Task: estimate the DFT-r2SCAN result for the (110) surface of Ba3ZnAl4 in Pmmn.
Answer: work function 2.22 eV

Task: estimate the DFT (LDA) result for the (100) Li2Ba6Zn surface in Fmmm.
Answer: work function 2.67 eV

Task: estimate the DFT-r2SCAN result for the (100) MnPd7Ge2 surface in I4/mmm.
Answer: work function 4.63 eV

Task: estimate the DFT-PBEsol result for the (041) Ba3Au2Sn3 surface in Cmcm.
Answer: work function 2.70 eV

Task: estimate the DFT-r2SCAN result for the (11-2) Fe6Ga2Al surface in C2/m.
Answer: work function 4.57 eV

Q: What does DFT-r2SCAN give for the (001) surface of ZrNbSn in I4/mmm?
A: The work function is 3.59 eV.

Q: What does DFT-r2SCAN give for the (131) Hf4CdZn surface in Cmmm?
A: The work function is 4.36 eV.

Q: What does DFT-r2SCAN give for the (31-2) Mg2Ag5 surface in C2/c?
A: The work function is 4.14 eV.

Task: estimate the DFT-r2SCAN result for the (110) HoB6 surface in Pm-3m.
Answer: work function 3.91 eV
Experiment gives HoB6 (Pm-3m) a work function of 3.42 eV (thermionic emission).

Task: estimate the DFT-r2SCAN result for the (010) RhPdB surface in Fdd2.
Answer: work function 5.20 eV

Q: What does DFT-r2SCAN give for the (012) BaSrAuSi3 surface in Fmmm?
A: The work function is 3.17 eV.

Task: estimate the DFT-r2SCAN result for the (10-11) SnV2O6 surface in P-31m.
Answer: work function 5.26 eV

Task: estimate the DFT-r2SCAN result for the (101) NiZnAl4 surface in I4_1/amd (spin polarisation off).
Answer: work function 4.41 eV

Q: What does DFT-r2SCAN give for the (131) surface of Fe5B2 in Cmmm?
A: The work function is 4.38 eV.

Task: estimate the DFT-r2SCAN result for the (210) surface of MgNiP in Pnma (no spin).
Answer: work function 4.21 eV

Task: estimate the DFT-r2SCAN result for the (111) TiNbB surface in Cmcm.
Answer: work function 4.31 eV